[DFT (PBEsol)] ScCoNiB2 (I-4m2): product of resistivity and electron mean free path in the ab plane = 12.97 10⁻¹⁶ Ω m², (ρλ)_c = 6.438 10⁻¹⁶ Ω m², polycrystalline Poisson's ratio ν (Hill average) = 0.223, polycrystalline P-wave velocity = 8.296 km/s, S-wave velocity of the polycrystalline material = 4.951 km/s, Debye temperature from elastic constants = 760.0 K
[OFR2] AgYAl (P6_3/mmc): density of states within about 0.2 eV of the Fermi energy = 0.561 states/eV per atom
[rMS-RPBEl] YAgSeS (P3m1): mean atomic volume = 25 Å^3/atom
[AM05] Ag2CuGeS4 (I-4): computed bandgap = 0.0 eV
[vdW-DF-cx] W2IrPt (I4/mmm): density of states within about 0.2 eV of the Fermi energy = 0.597 states/eV per atom, Fermi velocity averaged over the Fermi surface = 5.166 10⁵ m/s, total-energy difference E − E_Pmm2 = 49.60 meV per atom
[SG4] BaSr2SiO5 (Fmmm) (remark: doubtful: it includes the strain energy of another functional's geometry): mixing energy relative to Ba3SiO5 and Sr3SiO5 in the I4/mcm structure = 38.53 meV per atom
[DFT (PBEsol)] ordered Ba0.5Sr0.5Bi5 (C2/m), shear strain of +6.75% between the [010] and [100] directions: mean nearest-neighbour (NN) spacing = 3.214 Å, shortest Sr–neighbor distance in the first coordination shell = 3.441 Å, longest Sr bond length in the first coordination shell = 4.293 Å
[HSE06 hybrid DFT] HfTiSi (P4/nmm), +2.4% uniaxial strain along [110]: lowest zone-centre optic mode frequency (negative when imaginary) = 103.5 cm⁻¹
[MACE-MPA-0 (machine-learned potential)] SrPd4O8 (R-3m): elastic modulus C11 = 118.3 GPa, elastic modulus C12 = 157.2 GPa, elastic modulus C13 = 59.17 GPa, elastic modulus C33 = 86.47 GPa, elastic modulus C44 = 5.76 GPa
[DFT (PBEsol)] Au (gold), uniaxial [111] strain of +1.5%: ab-plane electron-phonon resistivity at 300 K = 2.384 μΩ cm, phonon-induced electrical resistivity in the c direction at 300 K = 2.550 μΩ cm, electron-phonon coupling constant λ = 0.170, electron mean free path at 300 K = 35.80 nm; vs lab value: unstrained Au (Fm-3m): resistivity 2.2 μΩ cm (bulk value), resistivity 2.4 μΩ cm (bulk value), electron–phonon coupling constant 0.13 (femtosecond pump-probe reflectivity)
[rVV10] ordered Sr0.5Ca0.5Bi2O4 (Cm), (100) plane strained biaxially by -1.2%: lowest zone-centre optic mode frequency (negative when imaginary) = 36.31 cm⁻¹
[DFT (PBEsol)] ordered ScSb0.2P0.8 (Immm), constrained to the Y5SbP4 lattice: density of states within about 0.2 eV of the Fermi energy = 0.173 states/eV per atom
[DFT-LDA] RhIrCu6 (P4/mmm) (remark: doubtful): density of states within about 0.2 eV of the Fermi energy = 0.781 states/eV per atom
[DFT-LDA] Ca2Ga3Zn (Cm): formation energy per atom = -0.5 eV per atom
[r2SCAN meta-GGA] VSn (P2_13): formation energy per atom = 0.1 eV per atom
[evGW0@r2SCAN] Sr2CaO3 (P-3m1): computed bandgap = 5.6 eV